Crystal  Space group  Method  Bulk modulus B [GPa]
MgNi2(BO3)2  #58  r2SCAN+U  160
BAsSe3  P21/c  r2SCAN+rVV10  12
IrPt4Cu9Ga2  #65  r2SCAN+rVV10  205
(H3O)3(NO2)(NO3)4  #173  r2SCAN+rVV10  17
LaPt3Be2  Cmmm  r2SCAN meta-GGA  152
InAlO3  #160  r2SCAN meta-GGA  207
Ba4Ga3TcO12  #229  r2SCAN meta-GGA  148
InSi54As18  #164  r2SCAN meta-GGA  28
RbNb2O4  Amm2  r2SCAN meta-GGA  154
BaCd4Al12TeSe8S12  Fmm2  r2SCAN meta-GGA  30
MgW2N4  #58  r2SCAN meta-GGA  197
KBa6GdZr2Ti6O24  #8  r2SCAN meta-GGA  128